Calculated properties

rev-vdW-DF2 on r²SCAN+rVV10 geometries gives the reaction Si-O + NH3 → Si-NH2 + H-O of one molecule with one Si-O bond in a-La2Si2O7 (at one 1.62 Å bond of the attacked SiO4 unit, selected for low transition-state energy, the leaving O bound to 1 Si and 2 La at 85° and 125° from the bond) (remark: the same calculation in r2SCAN+rVV10 missed its lab check on reaction energies; a learned potential made the glass; other bonds change too; the search is unsure in glasses with a metal) a reaction energy (from the free gas and the empty glass, negative if favourable) of -0.03 eV.

r2SCAN gives N_O-Mo_In in bixbyite In2O3 (charge +2, C1 symmetry, local vibrational mode: the 4th highest of 4 found about its light atoms, mostly of atoms other than the defect's N, in a phonon gap) (remark: its lab check passed, but had no case like this) a harmonic wavenumber of 278 cm-1 and a harmonic wavenumber (¹⁵N in place of ¹⁴N at the defect's N) of 278 cm-1.

HSE06 on r²SCAN geometries predicts that a Zn atom (bonded to 4 O; 3.57 Å from the defect) at an O vacancy holding one H (charge +1; as H on metal; the missing O was bonded to 3 Ga; nearest metals Ga at 1.8 Å, Ga at 1.9 Å, Ga at 2.5 Å, Zn at 3.4 Å and Zn at 3.6 Å) in amorphous Ga-Zn oxide (Ga:Zn = 1:2) (remark: such values missed their lab check; a learned potential made the glass; includes a lasting rearrangement of the glass) has a quadrupole coupling C_Q of ⁶⁷Zn of 26.5 MHz.

HSE06 on r²SCAN geometries predicts that a Zn atom (bonded to 4 O; 3.50 Å from the defect) at an O vacancy (charge 0; the missing O was bonded to 1 Ga and 3 Zn; nearest metals Zn at 1.4 Å, Ga at 1.6 Å, Zn at 2.4 Å, Zn at 2.6 Å and Zn at 3.3 Å) in amorphous In-Ga-Zn oxide (In:Ga:Zn = 1:3:6) (remark: such values missed their lab check; a learned potential made the glass; includes a lasting rearrangement of the glass) has a quadrupole coupling C_Q of ⁶⁷Zn of 17.8 MHz.